Calculated properties

We ran DFT (PBEsol) on ordered Mg1.5Cd0.5Ag (P4/mmm) (remark: without LO-TO splitting) and found that its highest Γ-point phonon frequency is 247 cm-1.
When Ta2Mo3 (C2/m) is calculated with DFT (r2SCAN), the crystal density is 13.06 g/cm3, the average nearest-neighbour interatomic distance is 2.713 Å, the lattice parameter a is 13.07 Å, the b-axis lattice constant is 4.522 Å, the lattice parameter c is 2.820 Å and the interaxial angle β in the conventional cell is 97.61 deg.
We ran optPBE-vdW on In8NAs7 (R3) (+3% shear strain between [1-100] and [0001]) and found that its calculated bandgap energy is 0.0 eV.
When DyFe3B2 (P6/mmm) is calculated with DFT (PBEsol) (remark: doubtful), the density of states within about 0.2 eV of the Fermi energy is 1.434 states/eV per atom.
When K5HCl4 (R-3m) is calculated with hybrid DFT (HSE06), the volume is 30 Å³/atom.
We ran DFT (r2SCAN) on ordered AlAs0.4Sb0.6 (R-3m) and found that its volume is 21 Å³/atom.
When ordered Ba0.5Sr0.5O (P4/mmm) is calculated with hybrid DFT (HSE06), the calculated Eg^dir is 3.592 eV, the isotropic shear modulus μ (Hill approximation) is 45.76 GPa, the Hill-averaged Young's modulus is 115.8 GPa, the c11 is 142.6 GPa, the c12 is 53.41 GPa and the c13 is 50.77 GPa.
When Mo4IrRhNi2 (P4/mmm) is calculated with hybrid DFT (HSE06) (remark: without LO-TO splitting), the highest Γ-point phonon frequency is 247 cm-1.
We ran DFT (PBEsol) on LaBi3Mo4N12 (C2) and found that its electron effective mass is 1.03 m0.
When Zr4PbSiN2 (P2/m) is calculated with DFT (PBEsol), the Debye temperature (elastic) is 349.6 K.
We ran MS-PBEl on CoGe (P6_3/mmc) (started as P63/mmc) and found that its density of states within about 0.2 eV of the Fermi energy is 0.514 states/eV per atom and its avg. Fermi velocity vF is 5.140 10⁵ m/s.
When Ga5Al3Se5S3 (P3m1) (at 3 GPa) is calculated with r²SCAN+D3(BJ), the harmonic average of the effective mass of holes over crystal directions is 0.450 m0.